Computed values

[DFT (PBEsol)] hexagonal InGaO3 [P63/mmc], at 9 GPa: change in volume = -4.280 %
[rev-vdW-DF2] B1 N1 [P-6m2], external pressure of 1.5 GPa: change in volume = -3.734 %
[rev-vdW-DF2] C [R-3m], at 1 GPa: change in volume = -2.352 %
[DFT (PBEsol)] hexagonal close-packed Lu, external pressure of 8 GPa: change in volume = -12.10 %
[DFT (PBEsol)] 3R-CuInO2, external pressure of 3 GPa: change in volume = -2.246 %
[DFT (PBEsol)] stishovite (SiO2) [P4_2/mnm], external pressure of 8 GPa: change in volume = -2.576 %
[DFT (PBEsol)] Hf2N2S [P-3m1], at 12 GPa: change in volume = -5.711 %
[DFT (PBEsol)] wurtzite ZnO [P6_3mc], external pressure of 6 GPa: change in volume = -3.702 %